* Co3Ni7 (#38), +1% uniaxial strain along [100]: DFT-r2SCAN magnetization M 1.04 μB/atom
* AsCsMg4N2 (#123): DFT-PBEsol calculated minimum vertical band gap 0.350 eV
* Co3Ni3Ru (#160), +1.5% biaxial strain in the (0001) plane: DFT-r2SCAN (remark: doubtful: the average over energy may be far from the value at the Fermi level itself, and can even change the other way) near-Fermi-level density of states (DOS, window half-width ≈ 0.2 eV) 1.129 states/eV per atom
* Al3C2P2V (#164): r2SCAN+SOC (remark: doubtful: it includes the strain energy of another functional's geometry) formation energy from the elements -0.22 eV atom⁻¹